First-principles data

Within ωB97M-V/SMD//B3LYP-D4, Si–N bond rupture upon H3PO4 attack on the silicon nitride model compound Si(NH2)2(OH)-NHSiH3 in aqueous media (etchant 1 mol dm⁻³, 1 additional explicit solvent water, associative mechanism) (remark: this method missed its lab check; the change with temperature is unreliable; probably overstates the barrier, as another protonated group would leave first; ωB97M-V's Si-N barriers are far below those from measured etch rates) is found to have a Gibbs energy barrier at 80 °C (largest rise from the reactants or any minimum reached first) of 41.6 kJ/mol, a log10 of the Eyring rate per bond in s⁻¹ (80 °C, 1 mol/L of etchant) of 6.7, a Gibbs energy barrier at 160 °C (largest rise from the reactants or any minimum reached first) of 42.8 kJ/mol and a log10 of the Eyring rate per bond in s⁻¹ (160 °C, 1 mol/L of etchant) of 7.8.
Within ωB97M-V/SMD//B3LYP-D4, Ge–Ge bond cleavage in Ge(OH)3-GeH3 (Ge cluster model) by H2O, assisted by NH3, in aqueous solution (microsolvated by 3 extra waters, 1 mol/L etchant, associative route) (remark: this method missed its lab check; the change with temperature is unreliable; ωB97M-V's barriers for Ge and SiGe are far above those from measured etch rates) is found to have a Gibbs energy barrier at 80 °C (largest rise from the reactants or any minimum reached first) of 123.2 kJ/mol and a log10 of the Eyring rate per bond in s⁻¹ (80 °C, 1 mol/L of etchant) of -5.4.